Calculated properties

r2SCAN+rVV10 gives Mo3Se2S4 in P3m1 a density of 5.44 g/cm³.
r2SCAN+rVV10 predicts that triclinic C30H18O6 in P-1, #2 has an elastic constant (C11) of 19.3 GPa, an elastic constant (C12) of 10.7 GPa, an elastic constant (C13) of 6.0 GPa, an elastic constant (C22) of 17.8 GPa, an elastic constant (C23) of 6.1 GPa and an elastic constant (C33) of 28.1 GPa.
r2SCAN shifted to the HSE06 gap gives PbZrO3 in Imma a refractive index at long wavelengths of 2.37, an electronic permittivity of 5.61, a refractive index at 589 nm of 2.46, a birefringence at long wavelengths of 0.027, a birefringence at 589 nm of 0.037 and a Abbe number of 20. As measured, PbZrO3 (Pbam) has a refractive index of 2.2 (at 589 nm, greatest principal value) and an electronic permittivity of 4.8.
r2SCAN gives rhombohedral Rb2MgHf2O6 in R-3, #148 an electron mass (in the ab plane) of 0.50 m_e and an electron mass (along c) of 0.76 m_e.
r2SCAN gives cubic Na2ZrOsO6 in Fm-3m, #225 an electrons per atom (filled shells, Zr 4d) of 1.9, a band centre from the Fermi level (filled shells, Zr 4d) of -4.63 eV, an electrons per atom (filled shells, Os 5d) of 5.0, a band centre from the Fermi level (filled shells, Os 5d) of -5.70 eV, an electrons per atom (filled shells, O 2p) of 4.9 and a band centre from the Fermi level (filled shells, O 2p) of -3.93 eV.
r2SCAN predicts that BaMn2O4(O2)2 in Fddd has an elastic constant (C11) of 261 GPa, an elastic constant (C12) of 40.6 GPa, an elastic constant (C13) of 39.6 GPa, an elastic constant (C22) of 132 GPa, an elastic constant (C23) of 21.7 GPa and an elastic constant (C33) of 41.7 GPa.
r2SCAN+rVV10 gives triclinic C16H28N2O5 in P1, #1 an electron mass (at 26° from a) of 6.2 m_e, an electron mass (at 16° from [110]) of 21 m_e and an electron mass (at 6° from c) of 32 m_e.
r2SCAN gives cubic Lu2RuRh in Fm-3m, #225 an interband ε2 (0.5 eV) of 28, an interband ε2 (0.75 eV) of 37, an interband ε2 (1 eV) of 15, an interband ε2 (1.25 eV) of 17, an interband ε2 (1.5 eV) of 16 and an interband ε2 (2 eV) of 8.6.